Simulation summary

formula & case & theory & remark & result \\
\hline
the reaction Ru(acac)2(CO)2* → Ru(acac)(CO)2* + acac* on Ru(0001) precovered with 1.3 acac per nm² & 1.59 nm² cell, acac: acetylacetonate & harmonic transition-state theory on r2SCAN+rVV10//rev-vdW-DF2 & the same calculation in rev-vdW-DF2 missed its lab check on clean surfaces' barriers; the barrier may be too high, as the path starts above the reactants' lowest state; any barrier to entering the layer is left out; the saddle is mainly another motion than the bond's breaking; may be too fast, as any rise to the separated fragments isn't counted & log10 of the reactive sticking coefficient at 300 °C, neglecting site blocking by the layer 0.0 \\
polar orthorhombic Hf₀.₅Zr₀.₅O₂ (space group 29) with cation-site Y at 18.8% and compensating O vacancies on 4.69% of the O sublattice & zero stress, one Hf₁₃Zr₁₃Y₆O₆₁ special quasirandom structure (SQS) & LDA & the polar phase is strongly distorted; a more distorted form of the stress-free polar phase is lower & tr(ε^S)/3 (static, relative) 30.4; static dielectric constant along the long a axis at fixed strain 21.3; static relative permittivity ε_r along the b axis at constant strain 25.0; clamped static relative permittivity along the polar axis c 44.8 \\